Calculated properties

Calculations on H impurity at the Sigma 11 (113) symmetric tilt boundary about [1-10] in fcc Al (substituting for Al 0.3 Å from the boundary plane, one solute atom per 0.93 nm²) with r²SCAN (remark: this method missed its lab check; the solute relaxes over 1 Å off that site) yield a segregation energy from an interstitial site in bulk Al (negative if bound) of 0.08 eV.